{"formula": "Ru at a Σ = 13 (320)[001] symmetric tilt GB in face-centred cubic Cu", "case": "Cu substitutional site, 1.7 Å off the boundary plane, 1 solute/0.69 nm²", "xc": "r2SCAN", "remark": "this method missed its lab check", "segregation energy from a substitutional site in bulk Cu (negative if bound) [eV]": 0.00}